First-principles data

(100) PtTiSi<sub>2</sub> surface (Pmn2<sub>1</sub>), film thickness 6.0 Å
functional: r2SCAN
average nearest-neighbor distance ⟨d<sub>NN</sub>⟩: 2.491 Å
slab thickness between the outermost nuclei: 4.268 Å
minimum nearest-neighbour distance: 2.433 Å

(111) Cu<sub>2</sub>Ni surface (Fm-3m), film thickness 9.3 Å
functional: PBEsol
average nearest-neighbor distance ⟨d<sub>NN</sub>⟩: 2.306 Å
slab thickness between the outermost nuclei: 7.288 Å
minimum nearest-neighbour distance: 2.252 Å

AlGaInAs<sub>3</sub>, (11-20)-oriented film, thickness: approx. 8 Å, indexing: ordered cell, substitution: N for outermost As
functional: LDA
average nearest-neighbor distance ⟨d<sub>NN</sub>⟩: 2.278 Å
out-of-plane distance between the outermost atoms: 6.401 Å
separation between a replacement atom and the closest atom in the rest of the thin film: 1.806 Å

corundum-type In2O3 (R-3c), (0001) surface, 9.8 Å film
functional: PBE
average nearest-neighbor distance ⟨d<sub>NN</sub>⟩: 2.097 Å
slab thickness between the outermost nuclei: 7.564 Å
minimum nearest-neighbour distance: 2.004 Å